As measured, CdF2 (fluorite, Fm-3m) has an electron affinity of 4 eV (single crystal, photoemission yield). At the WC level, a (111)-oriented surface of fluorite cadmium difluoride (6.2 Å thin film) shows a conduction band minimum below the vacuum level of 5.00 eV.
At the DFT (PBEsol) level, a (11-20)-oriented surface of ordered ZnSe0.5Te0.5 (P3m1, No. 156) (4.1 Å thin film) shows a conduction band minimum below the vacuum level of 3.06 eV.
At the HSE06 hybrid DFT level, a (010)-oriented surface of TaVO5 (P21/m, No. 11) (9.3 Å thin film) shows a conduction band minimum below the vacuum level of 4.83 eV.
At the LAK level, a (10-11)-oriented surface of BaCd2P2 (P-3m1, No. 164) (3.4 Å thin film) shows a conduction band minimum below the vacuum level of 2.44 eV.